Computed values

## SiHI₂* → SiI₂* + H* on Ru/Si-terminated RuSi(110) with the CsCl structure
rev-vdW-DF2 results
breaking Si-H bond distance at the TS: 3.46 Å
magnitude of the imaginary vibrational wavenumber at the saddle point, slab kept rigid: 464 cm⁻¹
q_Bader(ads) at the TS: -0.03 e
ΔZPE‡ (forward): -0.09 eV

## initial complex formed between PtCl₂(CO) and CH₃CH₂I in the gas phase before the oxidative-addition step that yields Pt(C₂H₅)Cl₂I(CO), singlet
ωB97M-V//ωB97X-D3(BJ) results
remark: not checked against measurements
relative enthalpy ΔH at 298 K (isolated reactants taken as zero): -132.7 kJ/mol

## amorphous In-Ga-Zn oxide (In:Ga:Zn = 1:1:2), O atom (bonded to 2 In and 2 Zn; 3.15 Å from the defect) at an O vacancy holding one H (charge -1; as H on metal; the missing O was bonded to 2 In and 2 Zn; nearest metals Zn at 1.6 Å, In at 1.9 Å, Zn at 2.3 Å, In at 2.8 Å and Zn at 3.5 Å)
LAK on r²SCAN geometries results
remark: such values missed their lab check; a learned potential made the glass; metals trap two of the electrons, and in HSE06 such forms are almost never as stable as charge +1
electric quadrupole coupling constant C_Q of the O-17 nucleus: 1.44 MHz

## hydroxylated m-ZrO₂(1̄11) slab with 4.5 bridge-bonded OH per nm² of surface, surface O atom (bonded to 3 Zr, and to Zr of the adsorbate; 1.0 Å below the adsorbate-free surface's top heavy atom) beside the adsorbed product of the step O-Zr(NMe2)3* + H2O → O-Zr(NMe2)2(OH)* + HNMe2 (earlier: Zr(NMe2)4 binds at O-H and loses NMe2 as HNMe2), coverage 0.75 per nm²
PBEsol ΔSCF on r²SCAN+rVV10 geometries results
remark: its lab check passed, but had no case like this; the product may have lower forms
O 1s binding energy (referenced to the vacuum level of the adsorbate-free surface, calibrated to one measured line): 534.75 eV
O 1s relative binding energy (substrate line set to zero): -0.08 eV

## gaseous Rh(acac)(C2H4)2, name: (acetylacetonato)bis(ethylene)rhodium
binary-encounter-Bethe (BEB) theory on Hartree-Fock orbitals with an ωB97M-V threshold results
remark: not checked against measurements; Hartree-Fock's electronic state may differ from DFT's
total electron-impact ionization cross section Q_ion(8 eV): 0.141 Å²
total electron-impact ionization cross section Q_ion(10 eV): 0.642 Å²
total electron-impact ionization cross section Q_ion(12 eV): 1.84 Å²
total electron-impact ionization cross section Q_ion(15 eV): 4.41 Å²
total electron-impact ionization cross section Q_ion(20 eV): 10.3 Å²
total electron-impact ionization cross section Q_ion(30 eV): 19.7 Å²

## amorphous Y2Si2O7, reaction Y-O + H2O → Y-OH + H-O of one molecule with one Y-O bond, at one 2.26 Å bond picked for a low product, with the attacked Y bonded to 8 O, and the leaving O to 1 Si and 2 Y at angles of 98° and 141° to the bond, in the product
r²SCAN+rVV10 results
remark: a learned potential made the glass; other bonds change too; the attacked bond doesn't fully break
r(Y_attacked–O_leaving): 2.49 Å
separation between the Y under attack and the incoming molecule's O: 2.18 Å
separation between the incoming molecule's O and the transferred H: 3.35 Å
distance between the leaving O and the transferred H: 1.00 Å

## the gas-phase ion-pair formation e⁻ + NF2Cl → NF2⁺ + Cl⁻ + e⁻
B2GP-PLYP-D3(BJ)//ωB97X-D3(BJ) results
remark: not checked against measurements
E_th (thermochemical, 0 K): 9.50 eV

## an O vacancy with added H near the interface of amorphous Al2O3 on amorphous InGa3Zn2O8, 2.6 Å into the amorphous InGa3Zn2O8 from interface 1
HSE06 results
remark: one site in one model; includes a wider rearrangement of the stack; a lower structure may be missing; the passivant doesn't stay bonded at the defect; not checked against measurements
energy of reaction for passivation, atoms referenced to H₂ molecules, Fermi energy at midgap of a-InGa₃Zn₂O₈ (negative = exothermic): -1.53 eV

## amorphous In-Ga-O with In:Ga = 3:1, O atom (bonded to 4 In at 2.12 to 2.27 Å), defect-free, quenched sample 3
r2SCAN results
remark: such values missed their lab check; a learned potential made the glass
electric quadrupole coupling constant C_Q of the O-17 nucleus: -1.70 MHz
EFG asymmetry parameter η: 0.32

## isolated O⁰–Os⁰ atom pair, lowest electronic state found, head-on collision, by centre-of-mass energy
scalar-relativistic MP2 results
remark: not checked against measurements; lacks spin-orbit coupling, which matters here
internuclear separation at closest approach for E = 1 eV: 1.280 Å
internuclear separation at closest approach for E = 3 eV: 1.250 Å
internuclear separation at closest approach for E = 10 eV: 1.173 Å
internuclear separation at closest approach for E = 30 eV: 1.048 Å
internuclear separation at closest approach for E = 100 eV: 0.861 Å

## InGaZnO4 in P2/m, Hf on In's site next to interstitial O, Ga and Zn ordered in rows, charge -1, on the O site with 1 Zn at 1.98 Å and 3 In at 2.15 to 2.17 Å and the In site with 6 O at 2.15 to 2.21 Å, atom: Hf with 7 O at 2.04 to 2.26 Å, part of the defect
r²SCAN ΔSCF results
remark: such values missed their lab check, which had only other elements; the frozen core may make Hf's shifts 10 to 20% too large
ΔE_B(Hf 4f) relative to Hf_Ga (q = +1): -0.71 eV
initial-state component of the Hf 4f XPS chemical shift, referenced to hafnium substituting for gallium in the +1 charge state: -0.60 eV
final-state relaxation contribution to the Hf 4f BE shift (reference: Hf on the Ga sublattice at charge +1): -0.11 eV

## ZnO, complex formed by a Cu-for-Zn substitution and H in an interstitial position, in its lowest form at each charge
HSE06 results
remark: it may have changed its form; not checked against measurements
Fermi level above E_V at which the stable charge state changes between +1 and 0, with -2% biaxial strain in the (001) plane: 1.543 eV

## amorphous SiO2 with 4.1 OH per nm², reaction O-[C3H9Si]* + AlEt3 → O-AlEt2* + [C3H9Si]Et (AlEt3 = triethylaluminium) at a full inhibitor layer of (dimethylamino)trimethylsilane (bound by SiMe3(NMe2) + H* → SiC3H9* + C2H7N; 2.8 per nm²), less one molecule per cell,, 1.45 nm² cell, gas at 10 Pa
transition-state theory on rev-vdW-DF2//r²SCAN+rVV10 results
remark: not checked against measurements; one patch of a glass that a learned potential made; the slab has a lower form; with estimated vibrations
log10 of the rate constant from the adsorbed state in s⁻¹ at 250 °C: -9.9

## amorphous In-Ga-Zn-O (In:Ga:Zn = 4:2:3), In atom (neighbours O at 2.05, 2.11, 2.11, 2.19 and 2.55 Å; nearest metal Zn at 3.05 Å; 4.22 Å from the defect) at an O vacancy (charge +1; the missing O was bonded to 1 In, 1 Ga and 1 Zn; nearest metals Ga at 1.7 Å, Zn at 1.9 Å, In at 2.1 Å, In at 3.2 Å and Ga at 3.3 Å)
HSE06 on r²SCAN geometries results
remark: a learned potential made the glass; this form is never the stable one in HSE06
s-orbital spin population in the atom's PAW sphere: 0.002 electrons
p-orbital spin population in the atom's PAW sphere: 0.000 electrons
d-orbital spin population in the atom's PAW sphere: 0.000 electrons

## (100) surface of Si₀.₅Ge₀.₅ whose dimers each carry OH on silicon and H on germanium, on alternate sides of the row, etch step (*Ge)(*GeH)(*Si)Si(OH) + HCl(g) → (*Ge)(*GeH)(*Si)SiCl + H2O(g) (HCl replacing OH), at the Si that starts bonded to O at 1.66, Si at 2.36, Ge at 2.40 and Ge at 2.47 Å, whose 1.66 Å bond breaks, 1.22 nm² cell
r²SCAN+rVV10 results
remark: one random arrangement of the alloy
Δμ_⊥ per cell (initial surface → TS, outward positive): -0.19 e Å
TS Hirshfeld charge (reacting Si atom): 0.16 e
TS Hirshfeld charge (reacting O atom): -0.14 e
TS Hirshfeld charge (reacting Cl atom): -0.23 e
TS Hirshfeld charge (reacting H atom): 0.14 e
outward surface dipole change per cell from before to after the step, with any gas-phase product removed: -0.14 e Å

## ScPtGe in Pnma, No. 62, r2SCAN structure, axes b < a < c
PBEsol results
ballistic-limit conductance per cross-sectional area, current crossing the (111) plane: 0.484 ×10¹⁵ S/m²

## one Br atom on free-standing monolayer h-BN with a divacancy, at the transition state for passing through
r²SCAN+rVV10 results
remark: bonds of the sheet break open; within the noise
3rd highest harmonic normal-mode frequency of the guest with all host atoms frozen: 34 cm⁻¹

## Mo in Im3̄m, No. 229, vacancy-trapped sulfur, vacancies in equilibrium, under 1 bar of S2, if no compound forms
PBEsol on rescaled r²SCAN geometries results
remark: not checked against measurements
base-10 logarithm of the solid solubility of sulfur at 100 °C in atoms per matrix atom: -4.1
base-10 logarithm of the solid solubility of sulfur at 400 °C in atoms per matrix atom: -3.7
base-10 logarithm of the solid solubility of sulfur at 800 °C in atoms per matrix atom: -3.4

## Al-doped 4H-SiC (P6₃mc, 1.0×10²¹ cm⁻³, 2.08% of C sites substituted), periodic array of neutral dopants, site beside 4 Si (hexagonal), at the undoped r2SCAN lattice, site symmetry 3m, no spin-orbit coupling
HSE06 on r²SCAN geometries results
remark: not checked against measurements; another form is close in energy, and other methods may prefer it
energy shift of the lowest minority-spin split CBM level relative to the undoped host: -0.111 eV
spectral weight of the lowest level of the split conduction band edge (minority spin): 28 %
shift of the second-lowest minority-spin CBM-derived level upon doping: 0.039 eV
minority-spin spectral weight of the second-lowest CBM sublevel: 66 %

## gaseous NiCl2(NHMe2)⁻, doublet, anion of: dichloro(dimethylamine)nickel
ωB97X-D3(BJ) results
maximum Hirshfeld spin population on a single Cl atom: 0.02
Hirshfeld spin population on the dimethylamine ligand: 0.03

## otherwise H-covered 4H-SiC(0001), reaction PH2* → PH* + H* (decomposition of an adsorbed fragment; the group's H moves to a surface Si atom that is two bonds from its site) at two neighbouring top atoms (Si-PH2 and bare Si), 0.98 nm² cell
r²SCAN+rVV10 results
new H-Si bond length in the product: 1.49 Å

## clean (100) surface of TiN, reaction Hf(NMe2)4 → C8H23HfN4* + H* (by C-H scission, on the surface's metal atoms; Hf(NMe2)4 = tetrakis(dimethylamido)hafnium) at a full inhibitor layer of butanethiol (bound by BuSH → C4H9S* + ½ H2; 5.6 per nm²), less one molecule per cell,, 1.78 nm² cell, gas at 10 Pa
transition-state theory on rev-vdW-DF2//r²SCAN+rVV10 results
remark: not checked against measurements; from a constrained structure, not a true saddle; its electronic state is in doubt; the final products' energy is unknown; the reference layer relaxed to a lower form; with estimated vibrations
log₁₀ of the net reaction rate per surface site (s⁻¹) at 150 °C, side reactions ignored: -42.8
log₁₀ of the net reaction rate per surface site (s⁻¹) at 250 °C, side reactions ignored: -36.1
log₁₀ of the net reaction rate per surface site (s⁻¹) at 350 °C, side reactions ignored: -31.5

## bixbyite In₂O₃, Se-for-O substitution, neutral, 1e20 defects/cm³
r²SCAN + T-matrix and Boltzmann transport results
remark: this method missed its lab check
avg. phonon-defect scattering rate (ΔIFC only, f = 0.5 THz): 0.042 ns⁻¹
avg. phonon-defect scattering rate (ΔIFC only, f = 1 THz): 0.69 ns⁻¹
avg. phonon-defect scattering rate (ΔIFC only, f = 1.5 THz): 4.3 ns⁻¹
avg. phonon-defect scattering rate (ΔIFC only, f = 2 THz): 24 ns⁻¹
avg. phonon-defect scattering rate (ΔIFC only, f = 3 THz): 78 ns⁻¹
avg. phonon-defect scattering rate (ΔIFC only, f = 4 THz): 77 ns⁻¹

## H-passivated Si(100)-2×1 with each dimer atom bonded to one H, MoOF4 adsorbed, 1.18 nm² cell
transition-state theory on HSE06-D3(BJ)//r²SCAN+rVV10 results
remark: not checked against measurements; an electron probably moves on adsorption
Arrhenius activation energy of molecular desorption at 250 °C: 0.44 eV
log10 of the rate coefficient for molecular desorption in s⁻¹ at 150 °C: 11.0
log10 of the rate coefficient for molecular desorption in s⁻¹ at 250 °C: 12.0
log10 of the rate coefficient for molecular desorption in s⁻¹ at 350 °C: 12.7
log10 of the rate coefficient for molecular desorption in s⁻¹ at 450 °C: 13.1

## gaseous SnF(OH), name: fluoro(hydroxo)tin
binary-encounter-Bethe (BEB) theory on Hartree-Fock orbitals with an ωB97M-V threshold results
remark: not checked against measurements
total electron-impact ionization cross section Q_ion(100 eV): 6.04 Å²
total electron-impact ionization cross section Q_ion(200 eV): 5.05 Å²
total electron-impact ionization cross section Q_ion(500 eV): 3.11 Å²
total electron-impact ionization cross section Q_ion(1000 eV): 1.92 Å²

## ZnO (P63mc) with Al on 1.39% of the Zn sites (5.9×10²⁰ cm⁻³), periodic array of neutral dopants, at the undoped r2SCAN lattice, no spin-orbit coupling
r2SCAN results
remark: the same calculation in HSE06 missed its lab check
band-filling shift of the absorption edge for as many electrons in the rigid bands of the dopant-free host: 0.956 eV
optical effective mass of the undoped host in the rigid-band approximation at the same electron concentration: 0.395 m₀
unscreened free-carrier plasma energy from rigid filling of the undoped host's conduction bands to the same electron concentration: 1.43 eV

## model native oxide of Mo: a-MoO₃, 4.1 OH nm⁻², Mo(CO)6 adsorbed, 1.46 nm² cell
transition-state theory on rev-vdW-DF2//r²SCAN+rVV10 results
remark: not checked against measurements; one patch of a glass that a learned potential made
Arrhenius activation energy of molecular desorption at 250 °C: 0.49 eV
log10 of the rate coefficient for molecular desorption in s⁻¹ at 150 °C: 11.0
log10 of the rate coefficient for molecular desorption in s⁻¹ at 250 °C: 12.2
log10 of the rate coefficient for molecular desorption in s⁻¹ at 350 °C: 12.9

## H₃PO₄-aided reaction of Si(NH₂)₂F-NHSiH₃ (SiN cluster model) with liquid water to break the Si-N bond, 3 further explicit waters, etchant at 1 mol/L, associative path
LC-ωPBE-D3(BJ)/SMD//B3LYP-D4 results
remark: this method missed its lab check
INT6 adduct free energy at 25 °C referenced to infinitely separated reactants: -46.4 kJ/mol
Gibbs energy of the seventh transition state relative to the separated reactants (2 H transfers, 25 °C): -41.5 kJ/mol
free energy of the seventh intermediate, an adduct, with respect to the isolated reactants at 25 °C: -86.7 kJ/mol
Gibbs energy of the eighth transition state relative to the separated reactants (Si-N breaks, 25 °C): -45.0 kJ/mol
ΔG of the product complex vs. separated reactants (25 °C): -92.7 kJ/mol

## C in Fd-3m, La on C's site, charge +1, no free-carrier scattering, 1e20 defects/cm³
PBEsol (partly with r²SCAN force constants) + T-matrix and Boltzmann transport results
remark: the same calculation in r2SCAN missed its lab check on dopants that give free carriers; from a small supercell, whose images affect the defect strongly
mode-averaged phonon-defect scattering rate at ν = 4 THz: 29 ns⁻¹
mode-averaged phonon-defect scattering rate at ν = 6 THz: 250 ns⁻¹
mode-averaged phonon-defect scattering rate at ν = 8 THz: 230 ns⁻¹
mode-averaged phonon-defect scattering rate at ν = 12 THz: 72 ns⁻¹
mode-averaged phonon-defect scattering rate at ν = 16 THz: 150 ns⁻¹
mode-averaged phonon-defect scattering rate at ν = 24 THz: 170 ns⁻¹

## polar orthorhombic (Pca21) ZrO2 with Y on 6.25% of the cation sites, compensating vacancies on 1.56% of the O sites and uncompensated vacancies on 1.56% of the O sites, stress-free, one quasi-random Zr30Y2O62 cell, single domain, axis 1 the long one and 3 along the polarization as counted from fluorite
LDA results
remark: not checked against measurements
e33: -1.71 C m⁻²
e31: -0.19 C m⁻²
e32: -1.37 C m⁻²
e15: 0.02 C m⁻²
e24: 0.85 C m⁻²

## the gas-phase dissociative ionization e⁻ + Mo(NtBu)Me2 → MoMe2 + NtBu⁺ (rearranged) + 2 e⁻
ωB97M-V//ωB97X-D3(BJ) results
remark: not checked against measurements
E_th (thermochemical, 0 K): 10.43 eV

## a-HfO₂ with OH coverage of 6.7 nm⁻², C atom (in C3H7Cl2Si; bonded to 2 H and 2 C) of reacted Si(nPr)Cl3 (split into C3H7Cl2Si (on O) and Cl (on Hf)), coverage 0.84 per nm²
HSE06 ΔSCF on r²SCAN+rVV10 geometries results
remark: not checked against measurements; one small patch, and a learned potential made the glass; other products may be lower
core-level C 1s binding-energy shift (relative to C bonded to 2 H and 2 C in gaseous Si(nPr)Cl3): -1.42 eV